MACE-MPA-0 (machine-learned potential) gives Y4InGa3Al8 in I4/mmm a bulk modulus of 66 GPa. PET-OMat-S (machine-learned potential) predicts that CoPtCu4 in P-3m1, #164 has a bulk modulus of 165 GPa. PBEsol gives Ca6PdAu5 in Cmmm, #65 a bulk modulus of 58 GPa. PET-OMat-S (machine-learned potential) gives Cs2BaZnCdS4 in Cm, #8 a bulk modulus of 18 GPa. PBEsol predicts that Co3Ga2 in P4/mmm has a bulk modulus of 202 GPa. PET-OMat-S (machine-learned potential) predicts that ordered Mg0.5Cd0.25Hg0.25Se in Cm, #8 has a bulk modulus of 44 GPa. PET-OMat-S (machine-learned potential) gives ordered Zr0.5Ti1.5CuAu3 in I4mm, #107 a bulk modulus of 143 GPa. PBEsol gives Sc2Cr2CSi2 in C2/m, #12 a bulk modulus of 157 GPa. PET-OMat-S (machine-learned potential) predicts that TaW2Mo2 in R-3m, #166 has a bulk modulus of 257 GPa. SevenNet-l3i5+D3(BJ) (machine-learned potential) predicts that Ba4SrAu2O8 in I4/mmm, #139 has a bulk modulus of 78 GPa. PET-OMat-S (machine-learned potential) predicts that Mn2Fe5Co in I4mm has a bulk modulus of 159 GPa. PBEsol gives Ti4Ru5Sn in P4/mmm, #123 a bulk modulus of 230 GPa. PET-OMAD-S (machine-learned potential) gives Mg2PdAu8 in C2/m, #12 a bulk modulus of 142 GPa. PBEsol gives Na3AgAu2C6 in C2/m, #12 a bulk modulus of 48 GPa. r²SCAN predicts that RhAsSe in P213 has a bulk modulus of 143 GPa. PBEsol predicts that ordered PbS0.2Te0.8 in R-3m, #166 has a bulk modulus of 47 GPa. SevenNet-0 (machine-learned potential) gives ordered AlAs0.375P0.125Sb0.5 in C2, #5 a bulk modulus of 62 GPa. PBEsol predicts that Rb3HCl2 in P-3m1, #164 has a bulk modulus of 14 GPa. MACE-MPA-0 (machine-learned potential) gives BaPdSbO6 in P312 a bulk modulus of 81 GPa. r²SCAN gives Sr2AsBr in I41/amd a bulk modulus of 31 GPa. SevenNet-0 (machine-learned potential) predicts that Ga2Ge2O7 in C2/m has a bulk modulus of 152 GPa. PBEsol gives PtPd2Cu in Cmcm, #63 a bulk modulus of 214 GPa. PBEsol predicts that AuCuF6 in R-3, #148 has a bulk modulus of 27 GPa. PBEsol predicts that LaGaAl2O6 in P-1, #2 has a bulk modulus of 136 GPa. MACE-MPA-0 (machine-learned potential) predicts that Nb6Zr2VCr3 in Cmmm, #65 has a bulk modulus of 153 GPa. PBEsol gives MgPt2Si2 in C2/m, #12 a bulk modulus of 147 GPa. PET-OMAD-S (machine-learned potential) predicts that ZnSiAsP in I2_12_12_1, #24 has a bulk modulus of 79 GPa. MACE-MPA-0 (machine-learned potential) predicts that Cr2Mn3Al in P4/mmm has a bulk modulus of 150 GPa. SevenNet-0 (machine-learned potential) gives ordered PbSe0.25Te0.75 in Cmmm, #65 a bulk modulus of 38 GPa. MACE-MPA-0 (machine-learned potential) gives Mg6SSe5 in C2/m a bulk modulus of 63 GPa. PET-OMat-S (machine-learned potential) predicts that YbGa in Pm-3m, #221 has a bulk modulus of 64 GPa. PBEsol gives lanthanum yttrium oxide in P-6m2, #187 a bulk modulus of 107 GPa.